First-principles data

HSE06 hybrid DFT run on LiLa2RuO6 (P2_1/c), -2% uniaxial strain along [100] finished: theoretical energy band gap = 2.3 eV